DFT results

monoclinic Pt<sub>5</sub>P<sub>2</sub> (C2/c), substitutional Ni impurity at the Pt site (Ni<sub>Pt</sub>) (site 3 of 3), with 10% nickel; r2SCAN meta-GGA; a-axis length: 10.80 Å; lattice parameter b: 5.394 Å; c lattice constant: 7.376 Å; average of the 10 shortest interatomic distances from the doping site: 2.670 Å; atomic volume change ΔΩ/Ω<sub>0</sub>: -2.130 %
baddeleyite-type TiO2 (P21/c), Mg substituting for Ti, 1 in 8; r2SCAN+D3(BJ); M<sub>tot</sub> per cell: 1.984 μB; highest spin moment of any atom: 0.703 μB
1T-PdSe<sub>2</sub>, substitutional Ni impurity at the Pd site (Ni<sub>Pd</sub>), 1/9 substitution; SCAN+rVV10; substitutional energy: 0.09 eV
monoclinic ordered PbS<sub>0.25</sub>Se<sub>0.75</sub> (C2/m), (010) surface, 10.7-Å-thick slab; HSE06 hybrid DFT; calculated lowest direct bandgap: 0.874 eV
cubic NbFePb<sub>2</sub>O<sub>6</sub> (Fm-3m); DFT-LDA (remark: doubtful: it includes the strain energy of another functional's geometry); E<sub>form</sub>: -2.05 eV/atom
pyrite-type SnN<sub>2</sub>, (001) surface, 10.2-Å-thick slab; DFT (PBEsol); E<sub>vac</sub> − E<sub>CBM</sub>: 4.00 eV
cubic MgBaGe (P2<sub>1</sub>3), (110) surface, 15.3-Å-thick slab; vdW-DF-C09; ionisation energy: 1.88 eV
orthorhombic Al<sub>5</sub>ZnSc<sub>6</sub> (Cmmm), (010) surface, 7.1-Å-thick slab; r2SCAN+D3(BJ); surface energy: 1.68 J/m2
monoclinic Zn<sub>9</sub>Cu<sub>2</sub>Hf<sub>3</sub> (C2/m); DFT (PBEsol); D(E) averaged from about 0.4 eV below to about 0.4 eV above E<sub>F</sub>: 0.456 states/eV per atom
cubic Sn<sub>2</sub>Ir (Fm-3m), substitutional As impurity at the Sn site (As<sub>Sn</sub>), 1/16 substitution; r2SCAN meta-GGA; D(E) averaged from about 0.4 eV below to about 0.4 eV above E<sub>F</sub>: 0.396 states/eV per atom
orthorhombic NiTiSi; OFR2 (remark: doubtful: it includes the strain energy of another functional's geometry); E<sub>form</sub>: -0.85 eV/atom
tetragonal Sn<sub>2</sub>Ti<sub>2</sub>Sc<sub>2</sub>O (I4/mmm), neutral interstitial N (N<sub>i</sub>), 35-atom simulation cell, with respect to the elemental phases; r2SCAN+D3(BJ)-ATM; formation enthalpy: -1.41 eV
trigonal Zr<sub>2</sub>Hf<sub>2</sub>S<sub>7</sub>Se (P3m1), substitutional Br impurity at the S site (Br<sub>S</sub>) (site 1 of 7), 1/28 substitution; r2SCAN+D3(BJ); substitutional energy: 0.21 eV
triclinic ordered Mg<sub>0.5</sub>Hg<sub>0.5</sub>Se (P1), substitutional Zn impurity at the Hg site (Zn<sub>Hg</sub>) (site 1 of 2), 1/8 substitution; PET-OMat-S+D3(BJ) (machine-learned potential); substitutional energy: -0.91 eV
orthorhombic Cd<sub>3</sub>PbSeTe<sub>3</sub> (Pmm2), neutral antisite Se on the Te sublattice (Se<sub>Te</sub>) (next to 3 Cd and 1 Pb), 32-atom simulation cell, with respect to the elemental phases; rev-vdW-DF2 (remark: doubtful: it includes the strain energy of another functional's geometry); formation enthalpy: -0.43 eV
tetragonal AuAgFr<sub>2</sub>Cl<sub>6</sub> (I4/mmm), (100) surface, 14.5-Å-thick slab; HSE06 hybrid DFT; calculated lowest direct bandgap: 2.210 eV
trigonal TiP<sub>2</sub>O<sub>6</sub>F<sub>2</sub> (P-3), free-standing 2D crystal, layer count 2; HSE06+D3; calculated lowest direct bandgap: 4.893 eV
Sc2BiSbO8 (Immm); mTASK; calculated electronic band gap: 1.97 eV
tetragonal ZnRu<sub>2</sub>Cr (P4/mmm); r2SCAN-L (remark: doubtful: it includes the strain energy of another functional's geometry); E<sub>form</sub>: 0.03 eV/atom
Ca5ZnIn4, (110) film, about 8 Å thick, with Tl for the outermost In; HSE06 hybrid DFT; work function φ: 3.39 eV
monoclinic MoW<sub>3</sub>SSe<sub>7</sub> (Pm), neutral Se vacancy defect (Vac<sub>Se</sub>) (site 6 of 7), periodic cell with 24 atoms; vdW-DF-cx; calculated energy gap between occupied and unoccupied states: 0.133 eV
hexagonal PbFe<sub>3</sub>Ge<sub>2</sub> (P6/mmm); PET-OMat-S (machine-learned potential) (remark: doubtful: the cell and its end members may not have kept one structure); excess enthalpy over a mechanical mixture of P6/mmm FeGe and P6/mmm FePb: 18.62 meV atom⁻¹
orthorhombic CaSr<sub>7</sub>Sb<sub>2</sub>As<sub>2</sub> (Imma), distant pair; HSE06 hybrid DFT (remark: doubtful: it includes the strain energy of another functional's geometry); defect pairing energy (negative when pairing is favourable): -0.041 eV
tetragonal Fe<sub>5</sub>V<sub>4</sub>Nb (P4/mmm), (110) surface, 4.0-Å-thick slab; DFT (PBEsol) (remark: doubtful); surface energy: 2.73 J/m2